Al<sub>5</sub>N<sub>3</sub>O<sub>3</sub> (space group Pmm2, orthorhombic) by SevenNet-0 (machine-learned potential) => lowest q = 0 optical phonon frequency ν<sub>opt</sub> (minus sign if imaginary) 106.1 cm-1
BaO<sub>4</sub>Br<sub>2</sub> (space group Ccce, orthorhombic) by rVV10 (remark: without LO-TO splitting) => ω<sub>max</sub>(Γ) 684 cm-1